Computed values

We ran r2SCAN on r2SCAN+rVV10 geometries on an Al atom (in C2H6Al; bonded to 2 C, and to Cl of the surface) of reacted AlMe3 (split into C2H6AlCl (with Cl from the slab, with no bond to the surface) and CH3 (on Si)) on (101)-oriented α-cristobalite SiO₂ with 4.9 × 10¹⁴ surface Cl atoms/cm² (coverage 0.61 per nm²) (remark: other products may be lower) and found that its ground-state q_Bader(Al) is 2.28 e, its Q_Bader of Al (final state, incl. core-hole charge) is 2.31 e and its Bader electrons gained by the adsorbate upon core-hole creation (overestimates the charge transfer) is 0.36.

When a surface Al atom (bonded to 3 N, and to F of the adsorbate; 1.7 Å below the adsorbate-free surface's top heavy atom) beside reacted CF2 (split into C (on Al and N) and 2 × F (on Al)) on AlN(0001) with a 3:4 ratio of adsorbed F to top-layer Al (coverage 1.00 per nm²) is calculated with r2SCAN on r2SCAN+rVV10 geometries (remark: the slab has an unscreened polarization field; other products may be lower), the ground-state q_Bader(Al) is 2.44 e and the Q_Bader of Al (final state, incl. core-hole charge) is 2.79 e.

When Al_La-Hᵢ in hexagonal La₂O₃ (charge -1, atom: Al with 4 O at 1.78 to 1.82 Å, part of the defect) is calculated with r2SCAN, the Al Bader charge q (ground state) is 2.45 e.

When a surface Al atom (bonded to 5 O, and to N of the adsorbate; 1.8 Å below the adsorbate-free surface's top heavy atom) beside intact adsorbed W(NtBu)2(NMe2)2 on a-Al₂O₃ (7.2 OH/nm²) (coverage 0.45 per nm²) is calculated with r2SCAN on r2SCAN+rVV10 geometries (remark: one small patch, and a learned potential made the glass; the surface is metastable, as it has a lower form; at best metastable, as a reacted form is lower), the ground-state q_Bader(Al) is 2.50 e and the Q_Bader of Al (final state, incl. core-hole charge) is 2.91 e.

We ran r2SCAN on vacancy-mediated migration of Al in hafnium carbide HfC (#225) (on Hf's site, paired with a vacancy of Hf) and found that its QTAIM (Bader) net atomic charge of Al at the saddle point is 2.41 e, its local magnetic moment on Al in the transition state is 0 Bohr magnetons, its saddle-point relaxation volume is 1.7 Å3 and its shortest Al-C interatomic distance at the saddle point is 2.04 Å.

We ran r2SCAN on r2SCAN+rVV10 geometries on a surface Al atom (bonded to 9 Al, and to N of the adsorbate; 0.2 Å above the adsorbate-free surface's top heavy atom; one of 2 alike) beside the adsorbed product of the step N2H4 → NH2* + NH2* (N2H4 dissociates at its N-N bond) on Al(111) (clean surface) (coverage 0.91 per nm²) (remark: the product may have lower forms) and found that its ground-state q_Bader(Al) is 0.64 e and its Q_Bader of Al (final state, incl. core-hole charge) is -0.60 e.

When Al_Sc-Hᵢ in cubic Sc₂O₃ (charge +1, on the Sc site with 6 O at 2.12 Å, atom: Al with 6 O at 1.88 to 2.06 Å, part of the defect) is calculated with r2SCAN, the Al Bader charge q (ground state) is 2.52 e.

We ran r2SCAN on an added Al atom in RhSi (Pnma) (having taken the site of one Si, which it pushed off) and found that its Al Bader charge is 2.12 e, its magnetic moment on the Al atom is 0 Bohr magnetons, its relaxation volume ΔV_rel is 16.6 Å3, its nearest Al–Si separation is 2.38 Å and its nearest Al–Rh separation is 2.39 Å.